DFT results

At the r²SCAN+D3(BJ) level, Bi2Si3Se9 (P6_3/m) shows a hole mass (harmonic mean over directions) of 0.852 m_e.
At the LDA (VWN) level, Mo3IrN (Pm-3m) shows a density of states within about 0.2 eV of the Fermi level of 0.885 states/eV per atom.
At the HSE level, ScY2GaN4 (Cmmm) shows a volume of 13 Å³/atom.
At the GGA-PBEsol level, TaNb2P3 (Immm) (at a pressure of 3 GPa) shows a volume of 16 Å³/atom.